## CuAgAu2 (P4/mmm)
DFT (LDA) results
ΔEf: -0.1 eV atom⁻¹